First-principles data

1. Al2Mo (Fmmm): PET-OMAD-S (machine-learned potential) softest optical mode frequency at q = 0 (negative if unstable) 94.73 cm-1
2. ordered Ge₀.₂₅Si₀.₇₅ (C2, No. 5), -1.5% biaxial strain in the (001) plane: Tersoff (force field) softest optical mode frequency at q = 0 (negative if unstable) 152.6 cm-1
3. copper antimony disulfide (CuSbS₂) (C2/m, No. 12): PET-MAD-S 1.6 (machine-learned potential) softest optical mode frequency at q = 0 (negative if unstable) -110.9 cm-1
4. PbSiAs2 (R3m), -1.5% biaxial strain in the (0001) plane: PBE+D3(BJ) softest optical mode frequency at q = 0 (negative if unstable) 38.96 cm-1
5. half-Heusler LaPtBi (F-43m): PBEsol softest optical mode frequency at q = 0 (negative if unstable) 89.54 cm-1
6. CdMgSSe (P3m1, No. 156), -0.75% biaxial strain in the (0001) plane: PBE softest optical mode frequency at q = 0 (negative if unstable) 49.83 cm-1, ε∞ (isotropic average) 5.284, direction-averaged n(0) 2.299
7. ordered Sn₀.₂₅Ge₀.₇₅ (P6₃mc, No. 186), -0.5% biaxial strain in the (0001) plane: GFN1-xTB (tight binding) softest optical mode frequency at q = 0 (negative if unstable) 26.16 cm-1
8. marcasite-type ruthenium diantimonide, +1% biaxial strain in the (001) plane: rev-vdW-DF2 softest optical mode frequency at q = 0 (negative if unstable) 87.02 cm-1
9. TaRuCo2 (P4/mmm): PET-OMat-S (machine-learned potential) softest optical mode frequency at q = 0 (negative if unstable) 134.3 cm-1
10. ordered Hg₀.₂₅Zn₀.₇₅S (Pm, No. 6), +2% biaxial strain in the (010) plane: r2SCAN softest optical mode frequency at q = 0 (negative if unstable) 32.50 cm-1
11. intermetallic CoCuAl₃ (I4mm, No. 107): PET-OMat-S (machine-learned potential) softest optical mode frequency at q = 0 (negative if unstable) 97.19 cm-1
12. ordered Ge₀.₆₂₅Si₀.₃₇₅ (P3m1, No. 156), -2.4% uniaxial strain along [11-20], other dimensions held: Tersoff (force field) softest optical mode frequency at q = 0 (negative if unstable) 79.12 cm-1